First-principles data

bare monoclinic HfO2(001), B atom (in BH2; bonded to 2 H, and to O of the surface) of reacted B2H6 (split into BH2 (on Hf and O) and BH4 (on Hf)), coverage 0.95 per nm²; HSE06 ΔSCF on r²SCAN+rVV10 geometries (remark: its lab check passed, but had no case like this; the surface is metastable, as it has a lower form; other products may be lower); BE(B 1s) relative to E$_{vac}$ of the surface prior to adsorption (single-line experimental calibration): 196.73 eV